Calculated properties

[binary-encounter-Bethe (BEB) theory on Hartree-Fock orbitals with an ωB97M-V threshold] gaseous ZnMe(OtBu), name: (tert-butoxo)(methyl)zinc (remark: not checked against measurements): electron-impact total ionization cross section (TICS) at 10 eV = 0.0978 Å²